Computed values

Crystal, Symmetry, Case, Method, Remark, Result
orthorhombic MgSiN2, -, "(100) face, thickness t = 13.2 Å", AM05, -, ionization potential 4.6 eV
HfZrSe4, #12, "2D sheet, 2-layer stack", DFT (LDA), -, electron affinity 5.4 eV
GaNbO4, #65, "(010) face, thickness t = 10.0 Å", DFT-PBE, -, ionization potential 7.3 eV
PdNi5, #10, "(001) face, thickness t = 6.1 Å", DFT-r2SCAN, -, magnetic moment 0.7 μ_B/atom
Hf2MnCo, #123, "(110) face, thickness t = 4.4 Å", DFT (LDA), doubtful: it includes the strain energy of another functional's geometry, surface energy 2.6 J/m2
Na2TaNbO6, R3, -, DFT-PBE, -, calculated bandgap 2.6 eV
ScZnAlO4, #160, "(11-20) face, thickness t = 8.0 Å", SevenNet-l3i5 (machine-learned potential), -, surface energy 1.1 J/m2
NaMoO2, #166, "(11-20) face, thickness t = 4.2 Å", DFT-PBEsol, -, density of states within about 0.2 eV of the Fermi energy 0.613 states/eV per atom
AgNO2, #44, "2D sheet, 3-layer stack", HSE06@PBE, -, calculated min. direct gap 2.732 eV
SnSSe, #12, -, PET-MAD-S 1.6+D3(BJ) (machine-learned potential), -, atomic volume 25 Å³ per atom
Sc2Te3, -, "As substituting for Te (6-fold site) in a sheet, 8.33% As", DFT-PBEsol, -, height difference Δz between the highest and lowest atoms 6.821 angstrom; average bond length at the dopant site (6 nearest neighbors) 2.812 angstrom; change in the in-plane area per atom -1.785 %
wurtzite GeC, P63mc, "Al substituting for Ge, 1 in 24", DFT-PBE, -, cell parameter a 3.248 angstrom; c 5.350 angstrom; average bond length at the dopant site (4 nearest neighbors) 2.015 angstrom; relative variation of the volume per atom 0.046 %
ScGa2Al3N6, Cm, "neutral Sc-on-Ga antisite (site 1 of 2), 36-atom cell, from the pure elements", RPBE, doubtful: it includes the strain energy of another functional's geometry, formation energy E_f -2.1 eV
CsKSnCl6, F-43m, "(110) surface, 14.9 Å film", WC, doubtful: it includes the strain energy of another functional's geometry, surface energy 0.1 J/m2
Li3As, #191, "neutral Li vacancy (6-fold site), As-rich case, periodic cell with 32 atoms", MACE-MPA-0+D3(BJ) (machine-learned potential), -, formation energy E_f 0.9 eV
FeCo2Ni3, C2/m, -, PET-OMat-S (machine-learned potential), without LO-TO splitting, highest Γ-point phonon frequency 282 1/cm